DFT results

crystal & space group & case & theory & remark & ⁶³Cu quadrupole coupling constant C$_Q$ [MHz] & asymmetry of the EFG tensor \\
\hline
wurtzite zinc oxide & P6$_3$mc & complex of substitutional Cu on the Zn site and substitutional In on the Zn site, charge +1, spin 1/2, about C1 symmetry, nucleus: Cu with 4 O at 1.91 to 2.14 Å, part of the defect and with the most spin & hybrid DFT (HSE06) & not checked against measurements & 126 & 0.05 \\